Calculated properties

When gaseous Si(OMe)3(OCH2CF3) (name: trimethoxy(2,2,2-trifluoroethoxy)silane) is calculated with binary-encounter-Bethe (BEB) theory on G0W0 levels//ωB97X-D3(BJ) (remark: not checked against measurements), the electron energy at the peak of the ionisation cross section is 92 eV. We ran binary-encounter-Bethe (BEB) theory on G0W0 levels//ωB97X-D3(BJ) on gaseous Se(OiPr)2 (name: diisopropoxoselenium) (remark: not checked against measurements) and found that its electron energy at the peak of the ionisation cross section is 75 eV. We ran binary-encounter-Bethe (BEB) theory on G0W0 levels//ωB97X-D3(BJ) on gaseous tBu (name: tert-butyl radical) (remark: not checked against measurements) and found that its electron energy at the peak of the ionisation cross section is 72 eV. When gaseous Sb(OH)(OiPr)2 (name: hydroxodiisopropoxoantimony) is calculated with binary-encounter-Bethe (BEB) theory on Hartree-Fock orbitals with an ωB97M-V threshold (remark: not checked against measurements), the electron energy at the peak of the ionisation cross section is 81 eV. When gaseous H3PO4 (name: phosphoric acid) is calculated with binary-encounter-Bethe (BEB) theory on G0W0 levels//ωB97X-D3(BJ) (remark: not checked against measurements), the electron energy at the peak of the ionisation cross section is 94 eV. When gaseous Al(iPr)3 (name: triisopropylaluminium) is calculated with binary-encounter-Bethe (BEB) theory on G0W0 levels//ωB97X-D3(BJ) (remark: not checked against measurements), the electron energy at the peak of the ionisation cross section is 69 eV. We ran binary-encounter-Bethe (BEB) theory on G0W0 levels//ωB97X-D3(BJ) on gaseous SiMe2F (name: fluorodimethylsilicon) (remark: not checked against measurements) and found that its electron energy at the peak of the ionisation cross section is 76 eV. We ran binary-encounter-Bethe (BEB) theory on G0W0 levels//ωB97X-D3(BJ) on gaseous B(OMe)2 (name: dimethoxoboron) (remark: not checked against measurements) and found that its electron energy at the peak of the ionisation cross section is 82 eV.